Task: estimate the PBEsol result for the band of the antisymmetric C-H stretch of CH3 bonded to three Mo (the lower in wavenumber of 2 such; one mode per cell) at the reacting site after the step AlMe3 → AlMe2* + Me* on clean (110) surface of molybdenum (supercell cross-section 1.1 nm²) (remark: such values missed their lab check in r2SCAN+rVV10; the product may have lower forms).
Answer: harmonic frequency 2666 cm^-1

Task: estimate the r2SCAN with half a core hole result for an O atom (neighbours Ga at 2.08 Å (which has 5 O), In at 2.14 Å (6 O), In at 2.19 Å (6 O), In at 2.22 Å (6 O)) in indium gallium oxide (amorphous, 2 In per 1 Ga) (quenched sample no. 6, free of defects, convolved with a 1 eV broadening function, energies calibrated on the observed peak of ZnO) (remark: such values missed their lab check; a learned potential made the glass).
Answer: O K-edge onset energy (σ = 0.25 Mb) 531.78 eV, spectral centroid Ec of the oxygen K-edge absorption in the range 528 to 548 eV 538.54 eV, O K-edge XANES peak energy (peak 1 of 3) 533.6 eV, hν at the 2nd of 3 O K-edge absorption maxima 538.6 eV and O K-edge XAS peak energy E_peak (3rd of 3) 546.0 eV

Task: estimate the r2SCAN result for interstitial S in IrO2 (space group P42/mnm) (S takes a site of O and pushes that atom out, under 1 bar of S2, if no compound forms) (remark: not checked against measurements).
Answer: log₁₀ solubility of S (S/host atomic ratio) at 100 °C -56.5, log₁₀ solubility of S (S/host atomic ratio) at 400 °C -33.8 and log₁₀ solubility of S (S/host atomic ratio) at 800 °C -23.2

Task: estimate the ωB97M-V/SMD//B3LYP-D4 with no outer waters result for [Mn(C4H3O6)(H2O)3]- in aqueous media (octahedral, sextet, ligand bound by 1 alcohol O and 2 carboxyl O, protonated at alcohol O; ligand, in any protonation state: L-tartrate).
Answer: IAO-derived charge on the manganese atom 1.42 e, summed intrinsic-atomic-orbital charge over the L-tartrate ligand -2.64 e, average intrinsic atomic orbital (IAO) charge per coordinated water molecule 0.07 e, max q_IAO(H) 0.430 e and net spin population (α − β) on Mn 4.78

Task: estimate the HSE06 result for Si on Ge's site next to a vacancy of Ge in diamond-cubic Ge (space group Fd-3m) (net spin 0 μB at charge 0 and 1 μB at charge -1, in a metastable form at charge -1) (remark: the spin is unsure; the pair isn't bound at some charges; depends on the cell's size; such energies were too low in their lab check).
Answer: vertical PL energy, conduction band electron captured by the defect at q = 0 0.54 eV, vertical optical ionization energy, electron to the conduction band, initial charge state -1 0.62 eV, vertical photoluminescence energy for hole capture at charge -1 0.17 eV and vertical valence-band-to-defect transition energy, initial charge 0 0.26 eV

Task: estimate the ωB97M-V//r2SCAN+rVV10 result for the etch step *Ga + *NH2 + HCl(g) + H2O(g) → *Ga-Cl + H2O(g) + NH3(g) (HCl turning NH2 into NH3, with H2O as the proton's relay) on GaN(0001) with a mixed termination of 75% Ga–NH2 and 25% Ga–NH3 (1.05 nm^2 surface supercell) (remark: not checked against measurements; the polar slab has an unscreened field).
Answer: co-adsorption energy of both molecules before reaction (negative if bound) -0.75 eV, reaction energy from the separated reactants to the separated products -1.34 eV, energy of the adsorbed product state with respect to the separated reactants -1.82 eV and E_des of both gaseous products 0.48 eV

Task: estimate the RPBE//rev-vdW-DF2 result for H elimination from adsorbed Pt(CH2CHCH2)2 to adsorbed Pt(CH2CHCH2)(CH2CHCH) on Si-terminated PtSi(011) (lattice axes b < a < c) carrying 17.7 Pt/nm² (cell cross-section 1.58 nm^2) (remark: DFT didn't follow the whole path; it binds differently on the clean surface).
Answer: coverage-induced shift of the transition-state energy from its clean-surface value, both relative to the gas phase 1.40 eV

Task: estimate the HSE06 on r2SCAN geometries result for a Ga atom (bonded to 5 O at 1.84 to 2.11 Å) in indium gallium oxide (amorphous, 1 In per 2 Ga) (quenched structure 7, no defects) (remark: such values missed their lab check; a learned potential made the glass).
Answer: quadrupole interaction constant C_Q of the ⁷¹Ga nucleus 15.5 MHz

Task: estimate the r2SCAN result for In diffusing by the vacancy mechanism in MoSi2 (space group I4/mmm, No. 139) (occupying the Si lattice site, associated with a missing Si atom) (remark: this method missed its lab check; may not be converged with the cell's size).
Answer: extrinsic diffusion activation energy (fixed vacancy concentration) 0.64 eV

Q: What does r2SCAN ΔSCF on HSE06 geometries give for an Al atom (bonded to 4 O at 1.79 to 1.91 Å and 1 Cl at 2.32 Å; bonded to the added Cl; 2.1 Å into the amorphous Al2O3 from the interface) at an As dangling bond (backed by two Ga) with added Cl (charge 0; 0.5 Å into the GaAs from the interface) in a stack of Al2O3/As-terminated GaAs(001) (remark: atoms' shifts narrowly missed their lab check; one small model of the interface; the passivant doesn't stay bonded at the defect; the defect has rebonded away from its first site; the frozen core made Al's shifts 12% off in test molecules)?
A: The Al 2p core-level shift (CLS) referenced to the same atom in the defect-free cell is -0.24 eV.

Q: What does ωB97M-V//ωB97X-D3(BJ) give for the gas-phase oxidative addition IrCp + CH3OH → IrH(CH3O)Cp?
A: The Eckart transmission coefficient at 100 °C for the highest-energy transition state of the singlet path is 1, the Eckart transmission coefficient at 200 °C for the highest-energy transition state of the singlet path is 1, the Eckart transmission coefficient at 300 °C for the highest-energy transition state of the singlet path is 1 and the Eckart transmission coefficient at 400 °C for the highest-energy transition state of the singlet path is 1.

Task: estimate the harmonic transition-state theory on r2SCAN+rVV10//rev-vdW-DF2 result for the reaction CH2N* → HCN* + H* on Sc/Si-terminated ScSi(010) (axes c < a < b) (remark: the same calculation in rev-vdW-DF2 missed its lab check on barriers).
Answer: 200 °C forward rate constant, log10(k/s⁻¹) 5.0, 300 °C forward rate constant, log10(k/s⁻¹) 6.4, 400 °C forward rate constant, log10(k/s⁻¹) 7.3 and log10 of the reverse rate constant in s⁻¹ at 300 °C, per site at unit coverages 7.1

Q: What does LDA give for Be/Ti co-doped zinc-blende AlN (16.7% Be and 16.7% Ti, as fractions of cation sites) (0 GPa, Al32Be8Ti8N48 quasirandom supercell, single configuration) (remark: not checked against measurements)?
A: The a-axis lattice constant is 4.316 Å.

Task: estimate the HSE06 result for Ga on Si's site next to interstitial Cr in diamond cubic Si (space group Fd-3m) (in its lowest form at each charge).
Answer: trap level Et − Ev (1+/0) 0.27 eV, pressure coefficient of the (+1/0) transition level relative to the valence band maximum -1 meV/GPa and pressure derivative of the (+1/0) level depth below the conduction-band minimum -17 meV/GPa

Task: estimate the r2SCAN on r2SCAN+rVV10 geometries result for a surface Pt atom (bonded to 9 Pt, and to C of the adsorbate; 0.2 Å above the adsorbate-free surface's top heavy atom; one of 2 alike) beside intact adsorbed aniline on clean (111) surface of platinum (adsorbed at a surface density of 0.94 × 10¹⁴ per cm²).
Answer: ground-state QTAIM charge of Pt 0.04 e, QTAIM charge of Pt in the presence of the core hole, including the hole's charge 0.09 e and max–min spread in initial-state Pt 4f7/2 chemical shifts among like atoms 0.09 eV

Q: What does RPBE//rev-vdW-DF2 give for the reaction Rh(acac)(cod)* → Rh(cyclo[CH2CH2CHCHCH2CHCHCH])(acac)* + H* on Rh(111) precovered with 11.4 Al per nm² (1.57 nm² cell, acac: acetylacetonate, cod: 1,5-cyclooctadiene) (remark: the layer has a lower arrangement that the search missed; the search may have missed a lower arrangement of the layer; it binds differently on the clean surface)?
A: The coverage-induced shift of the transition-state energy from its clean-surface value, both relative to the gas phase is -1.71 eV.